| formula | system | functional | remark | result |
|---|---|---|---|---|
| methylated a-SiO$_{2}$ (SiOCH model) with 2.8 Si-CH$_{3}$ and 1.4 OH per nm² | reaction Ru(tmm)(CO)3 → Ru(tmm)(CO)2* + CO (Ru(tmm)(CO)3 = tricarbonyl(trimethylenemethane)ruthenium) at a full inhibitor layer of 1,3-diisopropylimidazol-2-ylidene (bound by IiPr + H* → C9H17N2*; 0.7 per nm²), simulation cell cross-section 1.45 nm² | optB88-vdW//r2SCAN+rVV10 | not checked against measurements; one patch of a glass that a learned potential made; the slab may have a lower form | reaction energy (from the separated reactants to the adsorbed products) -0.01 eV; reaction energy (from the separated reactants to the separated products) 0.20 eV |
| amorphous HfO$_{2}$ with 6.7×10¹⁴ OH/cm² | reaction O-H* + Ge2H6 → O-GeH3* + GeH4, simulation cell cross-section 1.19 nm² | HSE06-D3(BJ)//r2SCAN+rVV10 | not checked against measurements; one patch of a glass that a learned potential made | reaction energy (from the separated reactants to the adsorbed products) -0.56 eV; reaction energy (from the separated reactants to the separated products) 0.00 eV; desorption energy of the gaseous product 0.56 eV |
| bare TiN(100) | reaction [C4H3S]* + Mo(CO)6 → [C4H3S]Mo(CO)5* + CO at a full inhibitor layer of thiophene (bound by thiophene → C4H3S* + ½ H2; 3.9 per nm²), 1.78 nm² cell | rev-vdW-DF2//r2SCAN+rVV10 | not checked against measurements; other bonds change too | reaction energy (from the separated reactants to the adsorbed products) 0.88 eV; reaction energy (from the separated reactants to the separated products) 0.69 eV |
| clean Ru(0001) surface | reaction C2H5S* → C2H5* + S* at a full inhibitor layer of diethyl disulfide (bound by Et2S2 → 2 C2H5S*; 2.5 per nm²), simulation cell cross-section 1.57 nm² | optB88-vdW//r2SCAN+rVV10 | r2SCAN+rVV10 missed its lab check on layers' densities and losses; the products may lie far above their lowest places | reaction energy (to the adsorbed products) 0.00 eV |
| Si$_{0.5}$Ge$_{0.5}$(100)-(2×1) slab with one H adsorbed on each atom of the surface dimers | reaction Si-H* + Hf(NEtMe)4 → Si-NEtMe* + HfH(NEtMe)3 (Hf(NEtMe)4 = tetrakis(ethylmethylamido)hafnium), simulation cell cross-section 1.22 nm² | HSE06-D3(BJ)//r2SCAN+rVV10 | not checked against measurements; one random arrangement of the alloy | reaction energy (from the separated reactants to the adsorbed products) -0.72 eV; reaction energy (from the separated reactants to the separated products) 0.26 eV; desorption energy of the gaseous product 0.98 eV |
| bare Mo(110) | reaction AlCl3 → AlCl2* + Cl* at a full inhibitor layer of butanethiol (bound by BuSH → C4H9S* + ½ H2; 5.9 per nm²), less one molecule per cell,, 1.54 nm² cell | r2SCAN+rVV10 | not checked against measurements | reaction energy (from the separated reactants to the adsorbed products) -1.96 eV |
| wurtzite CoO(0001) with 5.7 bridging OH per nm² (a model of cobalt's native oxide) | reaction O-H* + Mo(C6H6)2 → O-Mo(C6H6)(C6H6·H)*, 1.40 nm² cell | HSE06-D3(BJ)//r2SCAN+rVV10 | not checked against measurements; a structure isn't fully relaxed | reaction energy (from the separated reactants to the adsorbed products, with the surface annealed) 0.10 eV |
| β-Si3N4(0001) with 6.0 Si-H and 6.0 NH per nm² | reaction N-H* + Ru(tmm)(CO)3 → N-Ru(CO)3(tmm·H)* (Ru(tmm)(CO)3 = tricarbonyl(trimethylenemethane)ruthenium), 1.50 nm² cell | ωB97M-V//r2SCAN+rVV10 | not checked against measurements | reaction energy (from the separated reactants to the adsorbed products, with the surface annealed) 0.15 eV |
| bare W(110) | reaction Al(iBu)3 → Al(iBu)2* + iBu* (Al(iBu)3 = triisobutylaluminium) at a full inhibitor layer of (dimethylamino)trimethylsilane (bound by SiMe3(NMe2) → SiC5H14N* + ½ H2; 2.0 per nm²), 1.48 nm² cell | rev-vdW-DF2//r2SCAN+rVV10 | not checked against measurements; the inhibitors move aside, over an unknown barrier | reaction energy (from the separated reactants to the adsorbed products) 1.01 eV |
| amorphous Al$_{2}$O$_{3}$ with 7.2×10¹⁴ OH/cm² | reaction Si3H8 → SiH(SiH3)2* + H* (with one of the surface's OH pulled off it and onto the Si in the product's settled form, so that the unit has no bond to the surface), simulation cell cross-section 1.11 nm² | HSE06-D3(BJ)//r2SCAN+rVV10 | not checked against measurements; a product has no bond to the surface, and might desorb; one patch of a glass that a learned potential made; the slab has a lower form | reaction energy (from the separated reactants to the adsorbed products, with the surface annealed) -0.29 eV |
| dimerized Si(100)-(2×1) slab bearing one NH$_{2}$ per dimer along one side of the row and one H per dimer along the other | reaction [C4H9S]* + HfCl4 → Cl* + [C4H9S]HfCl3 at a full inhibitor layer of butanethiol (bound by BuSH + NH2* → C4H9S* + NH3; 3.4 per nm²), simulation cell cross-section 1.18 nm² | optB88-vdW//r2SCAN+rVV10 | not checked against measurements | reaction energy (from the separated reactants to the adsorbed products) -0.24 eV |
| bare Cu(100) | reaction Ru(EtCp)2 → Ru(EtCp)* + EtCp* (Ru(EtCp)2 = bis(ethylcyclopentadienyl)ruthenium), 1.01 nm² cell | r2SCAN+rVV10 | not checked against measurements | reaction energy (from the separated reactants to the adsorbed products, with the surface annealed) -1.81 eV |